Simulation summary

At the r2SCAN level, CuTiTeO6 (C2/c) shows a volume of 11 Å³ per atom.